Simulation summary

amorphous InGaZnO4 of low density (5.53 g/cm³), Ga atom (bonded to 4 O at 1.81 to 1.87 Å), defect-free, quenched sample 3
functional: HSE06 on r2SCAN geometries
remark: such values missed their lab check; a learned potential made the glass
quadrupole coupling C_Q of ⁷¹Ga: 18.0 MHz